Computed values

[r²SCAN+U] ZnMo₂O₄ in Fd3̄m: shear modulus = 42 GPa, Young's modulus = 116 GPa
[r2SCAN meta-GGA] NbFeGe in P6̄2m: shear modulus = 86 GPa, Young's modulus = 221 GPa
[r2SCAN meta-GGA] TaNb₅ in Cmmm: shear modulus = 32 GPa, Young's modulus = 91 GPa
[r2SCAN meta-GGA] MnP-type PdSi: shear modulus = 67 GPa, Young's modulus = 178 GPa
[r2SCAN meta-GGA] SrIr₂O₆ in P3̄1m: shear modulus = 41 GPa, Young's modulus = 109 GPa
[r2SCAN meta-GGA] ordered Mg₀.₅Zn₀.₅O in P3m1: shear modulus = 46 GPa, Young's modulus = 125 GPa
[r²SCAN+rVV10] CaGeTe₂ in Pm: shear modulus = 19 GPa, Young's modulus = 49 GPa
[r²SCAN+rVV10] BaCu₂Te₂ in Pnma: shear modulus = 25 GPa, Young's modulus = 66 GPa
[r2SCAN meta-GGA] PrMn₂Si₂ in I4/mmm: shear modulus = 69 GPa, Young's modulus = 164 GPa
[r2SCAN meta-GGA] Ni₂RhP in I4̄: shear modulus = 49 GPa, Young's modulus = 136 GPa
[r²SCAN+U] TbFeO3 in Pnma: shear modulus = 91 GPa, Young's modulus = 237 GPa
[r²SCAN+rVV10] ordered Sr₁.₂₅Ca₀.₇₅Si in Pm: shear modulus = 24 GPa, Young's modulus = 59 GPa